First-principles data

amorphous silicon oxycarbide with 9% C and no H (modelled as Si42C10O64), one H2 molecule, at one cell's bottleneck, in a ring of 12 Si, 1 C and 11 O atoms, centred 2.84 Å from the nearest atom of the undisturbed glass, closest contact H to O 2.49 Å | r2SCAN+rVV10 (remark: the glass is a bond-switching model) | hop length: 5.1 Å | max net atomic shift over the hop (glass atoms only): 0.0 Å | E$_{m}$ of that single hop from its higher-energy site (coarser settings): 0.03 eV | hopping barrier for that one jump from its deeper minimum, using coarser settings: 0.05 eV
β-Si$_{3}$N$_{4}$, Ge$_{\mathrm{N}}$ defect, charge 0, spin 1/2, on the N site with 3 Si at a mean 1.73 Å, about C3h symmetry, nucleus: Si with 3 N at 1.71 to 1.73 Å and 1 Ge at 2.14 Å, 2.14 Å from the atom with the most spin, mean of 3 alike | PBEsol on HSE06 geometries (remark: this charge is never the stable one; the isotropic part lacks core polarization) | ²⁹Si Fermi contact term: 22.2 MHz | ²⁹Si dipolar hyperfine coupling T (A∥ = a$_{iso}$ + 2T): 1.33 MHz
amorphous In-Ga-Zn-O (In:Ga:Zn = 1:3:2), Zn atom (bonded to 4 O; 3.36 Å from the defect) at an O vacancy holding one H (charge -1; as H on metal; the missing O was bonded to 1 In and 2 Ga; nearest metals Ga at 1.5 Å, Ga at 1.7 Å, In at 2.7 Å, Zn at 3.1 Å and In at 3.5 Å) | r²SCAN (remark: such values missed their lab check; a learned potential made the glass; metals trap two of the electrons, and in HSE06 such forms are almost never as stable as charge +1) | C_Q (e²qQ/h) of ⁶⁷Zn: 51.6 MHz | η (EFG): 0.43
InGaZnO$_{4}$ (amorphous, quench rate = 3 K/ps), O atom (bonded to 1 In, 2 Ga and 1 Zn at 1.83 to 2.27 Å), defect-free, quenched sample 1 | LAK on r2SCAN geometries (remark: such values missed their lab check; a learned potential made the glass) | ¹⁷O QCC (C_Q): -2.56 MHz
interstitial O in amorphous In-Ga oxide (In:Ga = 2:1), at a site where it rests at charge 0 as a peroxide ion, with O bonded to Ga at 1.98 Å, In at 2.26 Å, and O bonded to In at 2.22 Å, In at 2.24 Å, Fermi level at the conduction band minimum, against ½O2 | HSE06 (remark: a learned potential made the glass; not checked against measurements, and a related check on crystals missed; one site in one model) | formation energy of the defect in the 0 charge state: 0.96 eV | formation energy of the defect in the -2 charge state: -0.53 eV
an isolated pair of neutral Ga and Sb atoms, lowest electronic state found, relative to the separate atoms | scalar-relativistic ωB97M-V (remark: not checked against measurements) | pair potential V(r) at r = 2.2 Å: -0.848 eV | pair potential V(r) at r = 2.4 Å: -1.415 eV
surface reaction CF$_{2}$_ads → CF_ads + F_ads on single-crystal Ir(211) | harmonic transition-state theory on RPBE//rev-vdW-DF2 | base-10 logarithm of the forward reaction rate constant in s⁻¹ at 200 °C: 4.8 | base-10 logarithm of the forward reaction rate constant in s⁻¹ at 300 °C: 6.1 | base-10 logarithm of the forward reaction rate constant in s⁻¹ at 400 °C: 7.1 | common logarithm of the rate constant of the back reaction in s⁻¹ per site, at 300 °C and unit coverages: 1.6
t-ZrO$_{2}$:Sc (P42/nmc) with 18.8% Sc on the cation sublattice and 4.69% charge-compensating V_O on the O sublattice, stress-free, one quasi-random Zr26Sc6O61 cell | r²SCAN (remark: not checked against measurements) | average high-frequency dielectric constant ε$_{∞}$: 4.96
aqueous cleavage of the Ge-O bond of Ge(OH)2F-OSiH3 (a cluster model of SiGe's oxide) by H2O2 (keeping its O-O bond), 3 further explicit waters, etchant at 1 mol/L, associative path | ωB97M-V/SMD//B3LYP-D4 (remark: this method missed its lab check) | Gibbs free energy of the product complex relative to the separated reactants at 25 °C: 34.6 kJ mol⁻¹
reaction H$_{2}$O$_{2}$ + Zn(OH)(OGa(OH)$_{2}$(H$_{2}$O))(H$_{2}$O)$_{2}$ → Zn(OH)(OOH)(H$_{2}$O)$_{2}$ + Ga(OH)$_{3}$(H$_{2}$O) in water, undissociated molecules at 1 mol/L in pure water, no explicit solvent | r2SCAN-D4/SMD//B3LYP-D4 (remark: checked against only a few measurements) | Gibbs free energy of reaction at 25 °C: 71.7 kJ mol⁻¹
AsH$_{3}$-loss channel in gas-phase electron ionization of GeH$_{2}$(AsH$_{3}$) yielding 2 electrons and GeH$_{2}$⁺ as loosely associated fragments | r2SCAN-D4//ωB97X-D3(BJ) (remark: not checked against measurements) | thermodynamic threshold (T = 0 K): 9.72 eV
acetylacetone (enol) adsorbed on bare rutile TiO2(110), coverage 0.87 per nm², reacted: split into C5H7O2 (on Ti) and H (on O), 1 O-H bond opened | RPBE-D3//r2SCAN+rVV10 (remark: depends on the slab's thickness; other products may be lower) | adsorption energy of the reacted state relative to the gas-phase molecule (negative if exothermic): -1.68 eV
the reaction Ru(PhEt)(chd)* → Ru(cyclo[CH2CHCHCHCHCH])(PhEt)* + H* on Ru(0001) precovered with 7.5 NH per nm², 1.59 nm² cell, PhEt: ethylbenzene, chd: 1,3-cyclohexadiene | r2SCAN+rVV10//rev-vdW-DF2 (remark: the same calculation in rev-vdW-DF2 missed its lab check on clean surfaces' barriers; it binds differently on the clean surface) | E$_{TS}$(covered) − E$_{TS}$(clean), both relative to the gas phase: 0.56 eV
wurtzite AlN with Ti on 4.17% of the cation sites and C on 4.17% of the anion sites, stress-free, one quasi-random Al46Ti2C2N46 cell, uniform polarization reversal through the layered hexagonal structure | r²SCAN (remark: not checked against measurements) | activation barrier for ferroelectric switching: 212.2 meV per formula unit | total energy change on polarization reversal with the dopant configuration frozen: 15.9 meV per formula unit | P$_{s}$ along c (ΔP/2): 132.9 μC/cm2
gas-phase reaction between WCl$_{6}$ and atomic H yielding WCl$_{5}$ and HCl by abstraction | PW6B95-D3(BJ)//ωB97X-D3(BJ) (remark: the same calculation in ωB97M-V missed its lab check on transition metals' reaction enthalpies; strong spin-orbit coupling is left out) | heat of reaction ΔH at 298 K: -208.0 kJ mol⁻¹
gaseous NiF2⁻, doublet, anion of: nickel difluoride | ωB97X-D3(BJ) | E$_{ZPE}$: 0.087 eV
excess Mo atom in non-crystalline Al$_{2}$O$_{3}$, charge 0, mean over cells' lowest sites | DD-PBE0 on r2SCAN geometries (remark: not checked against measurements; a learned potential made the glass) | solution energy relative to an isolated Mo atom: -0.56 eV
V$_{2}$CAs [P6$_{3}$/mmc], r2SCAN structure | r2SCAN with spin–orbit coupling + Boltzmann transport with a constant mean free path (remark: the same calculation in r2SCAN missed its lab check) | single-band carrier concentration at 295 K from the absolute value of the mean R$_{H}$: 3.89 ×10²² cm⁻³ | Hall mobility at 295 K normalized to a 1 nm mean free path: 1.38 cm²/Vs
α-cristobalite SiO2(101) with 4.9 single silanols per nm², band of the O-H stretch of weakly hydrogen-bonded OH bonded to Si (2 modes per cell) at the reacting site after the step O-H* + Si(nPr)(OMe)3 → O-Si(nPr)(OMe)2* + MeOH, 1.6 nm² cell | rev-vdW-DF2 (remark: not checked against measurements; the product may have lower forms) | IR intensity per cell with the field normal to the surface: 8.1 km/mol
aluminum (110) surface, bare before adsorption, with 1.1 × 10¹⁴ H atoms/cm² adsorbed, reaction H(g) → H(surface), 0.90 nm² cell | rev-vdW-DF2//r2SCAN+rVV10 (remark: r2SCAN+rVV10 missed its lab check) | average reaction energy from zero to this coverage: -2.36 eV
complexation equilibrium [Co(H$_{2}$O)$_{6}$]²⁺ + C$_{2}$H$_{2}$N$_{3}$⁻ ⇌ [Co(C$_{2}$H$_{2}$N$_{3}$)(H$_{2}$O)$_{5}$]⁺ + H$_{2}$O in water, ligand, in any protonation state: 1,2,3-triazole | ωB97M-V/SMD//B3LYP-D4 with no outer waters (remark: this method missed its lab check; the method's mean absolute error on like measurements is 8.1 log units) | binding constant expressed as log10 K at 25 °C: 8.9 | ΔG°_rxn(25 °C): -50.6 kJ mol⁻¹
amorphous oxide of In and Zn in the atomic ratio 5:1, O atom (neighbours Zn at 2.02 Å (which has 4 O), In at 2.21 Å (6 O), In at 2.22 Å (6 O), In at 2.22 Å (6 O); 2.7 Å from the defect) at an O vacancy holding two H (charge +1; as two H on metals; the missing O was bonded to 3 In; nearest metals In at 2.1 Å, In at 2.1 Å, In at 2.2 Å, Zn at 3.3 Å and Zn at 3.4 Å) | HSE06 on r2SCAN geometries (remark: a learned potential made the glass; the structure isn't a minimum in HSE06; this form is never the stable one in HSE06) | s-orbital spin population in the atom's PAW sphere: 0.003 electrons | n$_{p}$↑ − n$_{p}$↓ within the atomic PAW sphere: 0.074 electrons
4H-SiC, C$_{\mathrm{Si}}$-P$_{\mathrm{Si}}$ associate, 4H polytype, charge +1, C1 symmetry, local vibrational mode: the 5th highest of 7, mostly of atoms other than the defect's C and P, in a phonon gap | r²SCAN (remark: its lab check passed, but had no case like this) | harmonic wavenumber ν̃: 694 cm-1 | harmonic wavenumber ν̃ with the defect's carbon-12 atom replaced by carbon-13: 692 cm-1
InCa$_{2}$ [Pnma], r2SCAN structure, axes b < a < c | r2SCAN with spin–orbit coupling + Boltzmann transport with a constant mean free path (remark: the same calculation in r2SCAN missed its lab check) | single-band carrier concentration at 295 K from the absolute value of the mean R$_{H}$: 1.82 ×10²² cm⁻³ | Hall mobility at 295 K normalized to a 1 nm mean free path: 0.751 cm²/Vs